Calculated properties

K3VO4 [I-42m]
functional: r2SCAN meta-GGA
bulk elastic modulus: 38 GPa